Calculated properties

When an O atom (neighbours Ga at 1.83 Å (which has 4 O), Ga at 1.93 Å (5 O), Ga at 2.08 Å (5 O)) in a-InGaZnO$_4$ obtained at a quenching rate of 270 K ps⁻¹ (defect-free quenched configuration #5) is calculated with r²SCAN ΔSCF (remark: not checked against measurements; a learned potential made the glass), the O 1s chemical shift in binding energy, referenced to the average of all O sites in the defect-free film is 0.27 eV.